formula	space group	theory	result
SrGa2Cl8	P2/c, monoclinic	r²SCAN+rVV10	Bader volume averaged over Sr sites 18.6 Å^3; Bader volume averaged over Ga sites 10.6 Å^3; Bader volume averaged over Cl sites 31.9 Å^3
TaV2Ru	F-43m	DFT-r2SCAN	Bader volume averaged over Ta sites 15.3 Å^3; Bader volume averaged over V sites 11.4 Å^3; Bader volume averaged over Ru sites 20.2 Å^3
Fr2NaAu2	C2/c, monoclinic	DFT-r2SCAN	Bader volume averaged over Fr sites 46.8 Å^3; Bader volume averaged over Na sites 13.2 Å^3; Bader volume averaged over Au sites 45.4 Å^3
HgC3NH4Br2	P-1, triclinic	r²SCAN+rVV10	Bader volume averaged over N sites 14.4 Å^3; Bader volume averaged over H sites 6.7 Å^3; Bader volume averaged over Hg sites 22.4 Å^3; Bader volume averaged over C sites 9.3 Å^3; Bader volume averaged over Br sites 36.0 Å^3
Mn5(SO4)(OH)8	P-1, triclinic	r²SCAN+U	Bader volume averaged over Mn sites 10.4 Å^3; Bader volume averaged over H sites 2.5 Å^3; Bader volume averaged over S sites 3.6 Å^3; Bader volume averaged over O sites 15.2 Å^3
Cs3In2Sb3	Cmcm, orthorhombic	r²SCAN+rVV10	Bader volume averaged over Cs sites 39.8 Å^3; Bader volume averaged over In sites 27.9 Å^3; Bader volume averaged over Sb sites 45.9 Å^3
ZrTi3Ru4	Pmmm	DFT-r2SCAN	Bader volume averaged over Zr sites 12.2 Å^3; Bader volume averaged over Ti sites 9.4 Å^3; Bader volume averaged over Ru sites 20.2 Å^3
Ca4HoO(BO3)3	Cm, monoclinic	DFT-r2SCAN	Bader volume averaged over Ca sites 11.7 Å^3; Bader volume averaged over Ho sites 13.5 Å^3; Bader volume averaged over B sites 1.6 Å^3; Bader volume averaged over O sites 15.6 Å^3